{"formula": "reaction of adsorbed MoI₂ with adsorbed H to give adsorbed MoI and HI on the Si-terminated hexagonal MoSi₂(101̄1) surface", "xc": "rev-vdW-DF2", "remark": "the saddle is only one stage's, and another may be higher; DFT didn't follow the whole path", "Mo–I distance in the transition state, breaking bond [Å]": 3.59, "I···H distance in the TS geometry (bond making) [Å]": 1.69, "absolute value of the transition-state imaginary frequency, frozen slab [cm⁻¹]": 20, "net Bader charge of the adsorbate at the transition state [e]": -0.16, "zero-point energy contribution to the forward activation barrier [eV]": -0.04}